AgInGa4 in C2/m, no. 12; r2SCAN meta-GGA; formation energy per atom: 0.08 eV atom⁻¹
TaMnNi4 in F-43m; r2SCAN meta-GGA; formation energy per atom: -0.26 eV atom⁻¹
YMgRh4Al2 in P4/mmm, no. 123; r2SCAN meta-GGA; formation energy per atom: -0.90 eV atom⁻¹
BaMgInAl2 in Imm2, no. 44; r2SCAN meta-GGA; formation energy per atom: -0.32 eV atom⁻¹
Am4Cm6O19 in Cm; r2SCAN meta-GGA; formation energy per atom: -3.15 eV atom⁻¹
CrRh5Zn2 in I4/mmm; r2SCAN meta-GGA; formation energy per atom: -0.25 eV atom⁻¹
CsLiMgS2 in I-4m2, no. 119; r2SCAN+rVV10; formation energy per atom: -1.62 eV atom⁻¹
Tl2CaSnCl6 in R3; r2SCAN+rVV10; formation energy per atom: -1.66 eV atom⁻¹
GdTcRhSi2 in I-4m2, no. 119; r2SCAN meta-GGA; formation energy per atom: -0.94 eV atom⁻¹
Ca5Ge2Si in I4/mcm, no. 140; r2SCAN meta-GGA; formation energy per atom: -0.66 eV atom⁻¹
Ba2Zn3InGa4 in P-4m2; r2SCAN meta-GGA; formation energy per atom: -0.41 eV atom⁻¹
Th9PuO20 in P-1, no. 2; r2SCAN+U; formation energy per atom: -4.22 eV atom⁻¹
CsRbReS4 in P21/m, no. 11; r2SCAN+rVV10; formation energy per atom: -0.96 eV atom⁻¹
LaY2Sc2 in P4/mbm; r2SCAN meta-GGA; formation energy per atom: 0.11 eV atom⁻¹
Sr3Co2AmO8 in P1, no. 1; r2SCAN+U; formation energy per atom: -2.43 eV atom⁻¹
RbCuAuSe2 in Cmme, no. 67; r2SCAN+rVV10; formation energy per atom: -0.54 eV atom⁻¹
BaAg5In in I-4m2, no. 119; r2SCAN meta-GGA; formation energy per atom: -0.19 eV atom⁻¹
Y4Ti3GeO14 in R-3m; r2SCAN meta-GGA; formation energy per atom: -3.45 eV atom⁻¹
BaAu2In2 in C2/m; r2SCAN meta-GGA; formation energy per atom: -0.62 eV atom⁻¹
CH5Br3SZn in P1; r2SCAN+rVV10; formation energy per atom: -0.45 eV atom⁻¹
Y3P2Te in P-3m1, no. 164; r2SCAN meta-GGA; formation energy per atom: -1.85 eV atom⁻¹
Li2YBiS4 in P2/m, no. 10; r2SCAN meta-GGA; formation energy per atom: -1.48 eV atom⁻¹
Zr5TiIn6 in Immm; r2SCAN meta-GGA; formation energy per atom: -0.40 eV atom⁻¹
Tl2ZnSnCl6 in P1, no. 1; r2SCAN+rVV10; formation energy per atom: -1.27 eV atom⁻¹